{"formula": "rhombohedral InAlPAs", "sg": "R3m", "case": "(11-20) face, 8.2 Å film", "xc": "SevenNet-l3i5 (machine-learned potential)", "surface formation energy [J/m2]": 0.52}
{"formula": "monoclinic Sb2As2Se3Te3", "sg": "Cm", "case": "I(Se) (site 1 of 3), 1 in 9", "xc": "PBE+D3(BJ)", "energy of substitution [eV]": 0.34}
{"formula": "hexagonal ZrTi2", "sg": "P-6m2", "case": "(11-20) face, 4.7 Å film", "xc": "LDA", "remark": "doubtful: it includes the strain energy of another functional's geometry", "surface formation energy [J/m2]": 1.89}
{"formula": "Bi2Sb2TeSe5", "case": "sheet", "xc": "PET-OMat-S (machine-learned potential)", "mixing energy relative to isostructural BiSbTe3 and BiSbSe3 sheets [meV/atom]": 19.61}
{"formula": "monoclinic B4N3P", "sg": "Cm", "case": "(010) face, 6.8 Å film", "xc": "HSE06@PBE", "calculated minimum direct band gap [eV]": 2.938}
{"formula": "orthorhombic aluminium oxide", "sg": "Pnnm", "case": "(010) face, 14.6 Å film", "xc": "HSE06@PBE", "valence band maximum below the vacuum level [eV]": 8.81}
{"formula": "monoclinic LiScBi2O7", "sg": "C2", "case": "N(O) (site 3 of 4), 14.3% N", "xc": "PBE", "total magnetic moment per cell [μ_B]": 1, "maximum local spin moment [μ_B]": 0.674}
{"formula": "tetragonal Ba2F2BrCl", "sg": "P4mm", "case": "O(Cl), 1 in 4", "xc": "MACE-MPA-0+D3(BJ) (machine-learned potential)", "energy of substitution [eV]": 2.43}
{"formula": "rock salt hafnium(IV) carbide", "case": "(001) face, 9.3 Å film", "xc": "PBEsol", "DOS within ~0.2 eV of E_F [states/eV per atom]": 0.159}
{"formula": "HfZrN2", "sg": "R-3m", "xc": "PBEsol", "atomic volume [A^3/atom]": 11.6}
{"formula": "BiSb3Te6", "case": "neutral Sb(Te) (site 5 of 6) in a sheet, 20-atom cell, from the pure elements", "xc": "PET-OMat-S (machine-learned potential)", "E_form [eV]": 0.88}
{"formula": "hexagonal Zr6FeTeS", "sg": "P-6", "xc": "PBEsol", "DOS within ~0.4 eV of E_F [states/eV per atom]": 0.847, "mixing energy relative to Zr6FeTe2 and Zr6FeS2 in the P-62m structure [meV/atom]": -0.160}
{"formula": "triclinic Hf2ZrNb2S10", "sg": "P1", "case": "neutral Hf(Nb) (site 1 of 2), 30-atom cell", "xc": "r2SCAN+D3(BJ)", "mean outward relaxation of the nearest neighbours around the defect [Å]": 0.028, "largest host-atom relaxation distance [Å]": 0.081}
{"formula": "trigonal ScGaN2", "sg": "P3m1", "case": "(11-20) face, 8.5 Å film", "xc": "PBEsol", "valence band maximum below the vacuum level [eV]": 4.16}
{"formula": "trigonal InGa3Al2N6", "sg": "P3m1", "case": "neutral In(Ga) (site 1 of 3), 36-atom cell", "xc": "PBEsol", "mean outward relaxation of the nearest neighbours around the defect [Å]": 0.158, "largest host-atom relaxation distance [Å]": 0.162}
{"formula": "tetragonal Mg6CdZnO8", "sg": "P4/mmm", "case": "neutral V(Mg) (site 3 of 3), 32-atom cell, from the pure elements", "xc": "MACE-MPA-0+D3(BJ) (machine-learned potential)", "E_form [eV]": 5.68}
{"formula": "YNi2Si2", "sg": "I4/mmm", "case": "(100) surface, 7.9 Å film", "xc": "PBE", "WF [eV]": 4.35}
{"formula": "monoclinic BaThTe4", "sg": "C2/m", "case": "I(Te) (next to 1 Te), 1 in 24", "xc": "r2SCAN+D3(BJ)-ATM", "DOS within ~0.4 eV of E_F [states/eV per atom]": 0.110}
{"formula": "hexagonal BiTaN2S", "sg": "P-6m2", "case": "Cd(Bi), 1 in 6", "xc": "LDA", "remark": "doubtful: it includes the strain energy of another functional's geometry", "energy of substitution [eV]": -0.24}
{"formula": "ilmenite nickel titanium oxide", "sg": "R-3", "case": "(0001) face, 13.8 Å film", "xc": "PBE", "surface formation energy [J/m2]": 1.39}
{"formula": "cubic Ga4As3P", "sg": "P-43m", "xc": "PBE+D3(BJ)", "speed of sound (longitudinal, polycrystalline) [km s⁻¹]": 5.160, "transverse elastic wave velocity in the polycrystal [km s⁻¹]": 2.969, "Debye temperature (elastic) [K]": 347.7}
{"formula": "monoclinic WMo3S4Se4", "sg": "Cm", "case": "neutral V(Se) (site 2 of 4), 24-atom cell", "xc": "HSE06@PBE", "calculated largest gap near E_F [eV]": 0.850, "calculated gap between the highest occupied and lowest unoccupied levels [eV]": 0.850}
{"formula": "rhombohedral MgZnSi2O6", "sg": "R3", "xc": "MACE-MPA-0 (machine-learned potential)", "atomic volume [A^3/atom]": 9.1}
{"formula": "NbWS2Se2", "sg": "P-6m2", "case": "F substituting for S, 1 in 8", "xc": "GFN1-xTB (tight binding)", "remark": "doubtful: it relaxed to a cell whose proportions differ from the given one's by over 8%", "DOS within ~0.4 eV of E_F [states/eV per atom]": 0.511}
{"formula": "WMoS2Te2", "sg": "Pm", "case": "sheet, 2 layers", "xc": "LDA", "WF [eV]": 5.14}
{"formula": "trigonal YScInN3", "sg": "P3m1", "case": "La(Y) (site 1 of 2), 1 in 6", "xc": "PBEsol", "length of lattice vector a [Å]": 3.340, "cell parameter along the c axis [Å]": 15.94, "average distance from the impurity site to the 6 nearest atoms [Å]": 2.448, "change in average atomic volume [%]": 1.512}
{"formula": "cubic Pd3Au", "sg": "Fm-3m", "xc": "EAM (force field)", "atomic volume [A^3/atom]": 15.6}
{"formula": "tetragonal BaAl4", "sg": "I4/mmm", "case": "Si(Al) (4-fold site), 5% Si", "xc": "r2SCAN+rVV10", "DOS within ~0.4 eV of E_F [states/eV per atom]": 0.258}
{"formula": "trigonal Al2GaP2As", "sg": "P3m1", "xc": "HSE06+D3(BJ)", "calculated band gap [eV]": 1.90}
{"formula": "tetragonal Na3BiO4", "sg": "I-42m", "case": "(100) face, 7.9 Å film", "xc": "LDA", "electron affinity [eV]": 5.15}
{"formula": "monoclinic CrNbS4", "sg": "Cm", "case": "2D sheet, 1 layer", "xc": "PBE", "remark": "doubtful: it includes the strain energy of another functional's geometry", "ΔE_f [eV atom⁻¹]": -0.84}
{"formula": "trigonal Al6AsP2Sb3", "sg": "P31m", "xc": "MACE-MPA-0 (machine-learned potential)", "ΔE_f [eV atom⁻¹]": -0.31}